Simulation summary

| Compound | Space group | System | Theory | Result |
|---|---|---|---|---|
| orthorhombic chromium monoboride | - | - | DFT-r2SCAN | net magnetization 0.00 μB per atom |
| Y3Ge4SiBr | Pmmn | (001) surface | r2SCAN+rVV10 | vacuum work function 3.32 eV |
| Li2VO3(OH) | P21 | - | r2SCAN+rVV10 | mass density 2.58 g/cc; E_coh 4.99 eV/atom |
| Pb3As2S8(01-12) surface | R-3c, no. 167 | - | DFT-r2SCAN | surface energy σ 0.13 J/m^2 |